First-principles data

Q: What does optB88-vdW give for Al<sub>4</sub>HfZrC<sub>5</sub> [R3m, #160]?
A: The density of states within about 0.4 eV of the Fermi energy is 0.156 states/eV per atom.